First-principles data

Compound; Space group; Case; Theory; Remark; Surface energy [J/m2]
(100) NpOSe surface; P4/nmm, no. 129; 3.8 Å film; SOGGA; doubtful: it includes the strain energy of another functional's geometry; 0.66
(11-20) Ni3GeSi surface; P-6m2, no. 187; 9.5 Å film; vdW-DF; doubtful: it includes the strain energy of another functional's geometry; 1.41
CrN; P63/mmc; (11-20) surface, 4.0 Å film; PET-OMat-S (machine-learned potential); -; 2.35
(110) ordered Hf0.5Zr0.5Ag surface; P4mm, no. 99; 12.1 Å film; r2SCAN+SOC; doubtful: it includes the strain energy of another functional's geometry; 1.68
Pd5Cu4; I4/mmm; (101) surface, 10.1 Å film; MEAM (force field); -; 1.50
NbCoP; Pnma; (010) surface, 3.6 Å film; hybrid DFT (HSE06); doubtful: it includes the strain energy of another functional's geometry; 2.64
silver cadmium gallium oxide AgCd2GaO4; I-42m, no. 121; (100) slab, 12.8 Å film; DFT (LDA); doubtful: it includes the strain energy of another functional's geometry; 1.27
francium lithium magnesium telluride FrLiMgTe2; I-4m2, no. 119; (100) slab, 13.9 Å film; DFT (r2SCAN); -; 0.43
cesium silver vanadium sulfide Cs2AgVS4; Fddd, no. 70; (010) slab, 7.0 Å film; DFT (LDA); doubtful: it includes the strain energy of another functional's geometry; 0.22
rhodium zinc boride Rh6Zn5B; Immm, no. 71; (001) slab, 18.4 Å film; DFT (r2SCAN); -; 1.73
(101) intermetallic PdIn4 surface; P4/nbm, no. 125; 6.4 Å film; DFT (LDA); doubtful: it includes the strain energy of another functional's geometry; 0.79
(100) intermetallic Ca6ZnAl surface; I4/mmm, no. 139; 5.3 Å film; DFT (r2SCAN); -; 0.57
Nb2CN; Imm2; (100) surface, 8.9 Å film; MACE-MPA-0 (machine-learned potential); -; 2.13
NbRu5Al4; P4/mmm; (110) surface, 4.3 Å film; DFT (r2SCAN); -; 2.52
(110) intermetallic Mg2La3In surface; P4/mmm, no. 123; 5.5 Å film; DFT (PBEsol); -; 0.86
BaZnO2; Pna21; (100) surface, 12.6 Å film; HISS; doubtful: it includes the strain energy of another functional's geometry; 0.52
Pt2PdIn4; R-3m; (10-11) surface, 3.6 Å film; DFT (PBEsol); -; 0.84
(010) intermetallic ScHfAu4 surface; C2/m, no. 12; 8.8 Å film; DFT (r2SCAN); -; 1.91
yttrium scandium chromium oxide YScCr2O8; I-4m2, no. 119; (100) slab, 10.4 Å film; DFT (LDA); doubtful: it includes the strain energy of another functional's geometry; 0.76
(110) η-trimanganese dinitride surface; -; 5.9 Å film; DFT (r2SCAN); not the ground state; 1.11
(110) intermetallic BaSr4Ca8 surface; C2/m, no. 12; 5.2 Å film; MACE-MPA-0 (machine-learned potential); -; 0.36
(110) intermetallic Y3Zn2Al3 surface; Cmcm, no. 63; 8.1 Å film; MACE-MPA-0 (machine-learned potential); -; 1.26
MgPd3P; P21/m; (010) surface, 7.8 Å film; optB86b-vdW; doubtful: it includes the strain energy of another functional's geometry; 1.28
zinc molybdenum nitride ZnMoN2; P63mc, no. 186; (11-20) slab, 7.2 Å film; r2SCAN+SOC; -; 2.65